Computed values

iron(III) tantalate in Cmcm by PET-OMat-S (machine-learned potential) -> θD from elastic constants 371.8 K